Simulation summary

Formula	Symmetry	Case	Method	Remark	Result
zircon-type HfSiO$_4$	-	point defect Co$_{Hf}$, lowest-energy configuration for each charge state	HSE06	the supercell may bias an open shell's anisotropy; not checked against measurements	defect level E(0/-1) − E$_v$, hydrostatic strain with ΔV/V₀ = -1.5% 0.891 eV; defect level E(0/-1) − E$_v$, hydrostatic strain with ΔV/V₀ = +1.5% 0.897 eV; thermodynamic transition level ε(0/-1) relative to the valence band maximum under -2% biaxial strain in the (001) plane 0.841 eV; thermodynamic transition level ε(0/-1) relative to the valence band maximum under +2% biaxial strain in the (001) plane 0.973 eV; (0/-1) charge transition level above the VBM at -1% strain under uniaxial stress along [100], most favorable defect orientation 0.880 eV; (0/-1) charge transition level above the VBM at +1% strain under uniaxial stress along [100], most favorable defect orientation 0.915 eV
zinc-blende GaAs	F-43m	As on Ga's site next to Zn on Ga's site, in its lowest form at each charge	HSE06	-	defect level E(+1/0) − E$_v$, hydrostatic strain with ΔV/V₀ = -1.5% 0.750 eV; defect level E(+1/0) − E$_v$, hydrostatic strain with ΔV/V₀ = +1.5% 0.714 eV; defect level (+1/0) above E$_v$ with -2% biaxial strain in the (001) plane, in the energetically preferred orientation 0.672 eV; defect level (+1/0) above E$_v$ with +2% biaxial strain in the (001) plane, in the energetically preferred orientation 0.563 eV; (+1/0) charge transition level above the VBM at -1% strain under uniaxial stress along [110], most favorable defect orientation 0.670 eV; (+1/0) charge transition level above the VBM at +1% strain under uniaxial stress along [110], most favorable defect orientation 0.679 eV
C	Fd-3m	Al$_{C}$–Si$_{C}$ pair, lowest-energy configuration for each charge state	HSE06	the pair may not be bound	defect level E(+1/0) − E$_v$, hydrostatic strain with ΔV/V₀ = -1.5% 2.818 eV; defect level E(+1/0) − E$_v$, hydrostatic strain with ΔV/V₀ = +1.5% 2.594 eV; defect level (+1/0) above E$_v$ with -2% biaxial strain in the (001) plane, in the energetically preferred orientation 2.816 eV; defect level (+1/0) above E$_v$ with +2% biaxial strain in the (001) plane, in the energetically preferred orientation 2.187 eV; (+1/0) charge transition level above the VBM at -1% strain under uniaxial stress along [110], most favorable defect orientation 2.764 eV; (+1/0) charge transition level above the VBM at +1% strain under uniaxial stress along [110], most favorable defect orientation 2.619 eV
rock-salt MgO	-	B$_{Mg}$–Sc$_{Mg}$ pair, lowest-energy configuration for each charge state	HSE06	the supercell may bias an open shell's anisotropy; not checked against measurements	defect level E(+1/0) − E$_v$, hydrostatic strain with ΔV/V₀ = -1.5% 5.854 eV; defect level E(+1/0) − E$_v$, hydrostatic strain with ΔV/V₀ = +1.5% 5.692 eV; defect level (+1/0) above E$_v$ with -2% biaxial strain in the (001) plane, in the energetically preferred orientation 5.708 eV; defect level (+1/0) above E$_v$ with +2% biaxial strain in the (001) plane, in the energetically preferred orientation 5.515 eV; (+1/0) charge transition level above the VBM at -1% strain under uniaxial stress along [110], most favorable defect orientation 5.712 eV; (+1/0) charge transition level above the VBM at +1% strain under uniaxial stress along [110], most favorable defect orientation 5.634 eV